Computed values

C16H13N3O4 in P-1
functional: r2SCAN+rVV10 shifted to the HSE06 gap
theoretical onset above band gap: 0.08 eV
onset of direct absorption at 10 per μm: 4.17 eV
direct absorption at 589 nm: 0.00 per μm
efficiency of an ideal solar cell 0.5 μm thick by direct absorption: 5.6 %

Na5GeP3 in P2_1/c
functional: r2SCAN shifted to the HSE06 gap
theoretical onset above band gap: 0.21 eV
onset of direct absorption at 10 per μm: 2.44 eV
direct absorption at 589 nm: 2.8 per μm
efficiency of an ideal solar cell 0.5 μm thick by direct absorption: 21.2 %

C10H10O2 in P-1
functional: r2SCAN+rVV10 shifted to the HSE06 gap
theoretical onset above band gap: 0.03 eV
onset of direct absorption at 10 per μm: 3.15 eV
direct absorption at 589 nm: 0.00 per μm
efficiency of an ideal solar cell 0.5 μm thick by direct absorption: 3.1 %

BaMn2As2 in I4/mmm
functional: r2SCAN shifted to the HSE06 gap
theoretical onset above band gap: 0.28 eV
onset of direct absorption at 10 per μm: 1.97 eV
direct absorption at 589 nm: 18 per μm
efficiency of an ideal solar cell 0.5 μm thick by direct absorption: 24.2 %

TlMnPdCl6 in P1
functional: r2SCAN+U+rVV10 shifted to the HSE06 gap
theoretical onset above band gap: 0.07 eV
onset of direct absorption at 10 per μm: 1.76 eV
direct absorption at 589 nm: 8.6 per μm
efficiency of an ideal solar cell 0.5 μm thick by direct absorption: 27.3 %

Sr2AuP in R-3m
functional: r2SCAN+rVV10 shifted to the HSE06 gap
theoretical onset above band gap: 0.22 eV
onset of direct absorption at 10 per μm: 1.77 eV
direct absorption at 589 nm: 16 per μm
efficiency of an ideal solar cell 0.5 μm thick by direct absorption: 23.7 %

TlCuHfSe3 in Cmcm
functional: r2SCAN shifted to the HSE06 gap
theoretical onset above band gap: 0.10 eV
onset of direct absorption at 10 per μm: 2.50 eV
direct absorption at 589 nm: 5.2 per μm
efficiency of an ideal solar cell 0.5 μm thick by direct absorption: 29.6 %

PaOTeBr in R3m
functional: r2SCAN+rVV10 shifted to the HSE06 gap
theoretical onset above band gap: 0.06 eV
onset of direct absorption at 10 per μm: 1.30 eV
direct absorption at 589 nm: 39 per μm
efficiency of an ideal solar cell 0.5 μm thick by direct absorption: 26.4 %

YBi2O4At in P4/mmm
functional: r2SCAN shifted to the HSE06 gap + spin-orbit coupling
theoretical onset above band gap: 0.07 eV
onset of direct absorption at 10 per μm: 2.31 eV
direct absorption at 589 nm: 7.9 per μm
efficiency of an ideal solar cell 0.5 μm thick by direct absorption: 21.4 %

Rb2PoI6 in I4/m
functional: r2SCAN shifted to the HSE06 gap + spin-orbit coupling
theoretical onset above band gap: 0.14 eV
onset of direct absorption at 10 per μm: 1.91 eV
direct absorption at 589 nm: 36 per μm
efficiency of an ideal solar cell 0.5 μm thick by direct absorption: 25.5 %

Ba2SbAt in R-3m
functional: r2SCAN+rVV10 shifted to the HSE06 gap
theoretical onset above band gap: 0.07 eV
onset of direct absorption at 10 per μm: 2.15 eV
direct absorption at 589 nm: 9.0 per μm
efficiency of an ideal solar cell 0.5 μm thick by direct absorption: 27.6 %

In2Te5(I) in Cc
functional: r2SCAN+rVV10 shifted to the HSE06 gap
theoretical onset above band gap: 0.36 eV
onset of direct absorption at 10 per μm: 1.89 eV
direct absorption at 589 nm: 30 per μm
efficiency of an ideal solar cell 0.5 μm thick by direct absorption: 21.7 %

MgV2Ir3Sb3 in Cc
functional: r2SCAN shifted to the HSE06 gap
theoretical onset above band gap: 0.28 eV
onset of direct absorption at 10 per μm: 1.81 eV
direct absorption at 589 nm: 26 per μm
efficiency of an ideal solar cell 0.5 μm thick by direct absorption: 26.0 %

BaCu2GeSeS3 in P1
functional: r2SCAN shifted to the HSE06 gap
theoretical onset above band gap: 0.89 eV
onset of direct absorption at 10 per μm: 3.11 eV
direct absorption at 589 nm: 0.59 per μm
efficiency of an ideal solar cell 0.5 μm thick by direct absorption: 15.6 %

HgAl2TeSe3 in P1
functional: r2SCAN+rVV10 shifted to the HSE06 gap
theoretical onset above band gap: 0.14 eV
onset of direct absorption at 10 per μm: 2.98 eV
direct absorption at 589 nm: 0.00 per μm
efficiency of an ideal solar cell 0.5 μm thick by direct absorption: 15.8 %

Na2CuRhF8 in P-1
functional: r2SCAN shifted to the HSE06 gap
theoretical onset above band gap: 0.00 eV
onset of direct absorption at 10 per μm: 4.58 eV
direct absorption at 589 nm: 0.00 per μm
efficiency of an ideal solar cell 0.5 μm thick by direct absorption: 8.1 %